{"formula": "orthorhombic Co4Mn3Ni5", "sg": "No. 38", "case": "neutral Mn monovacancy (VMn) (next to 6 Co and 6 Ni), 24 atoms per supercell, pure elements as reference", "xc": "r²SCAN", "remark": "doubtful", "E_f [eV]": 2.47}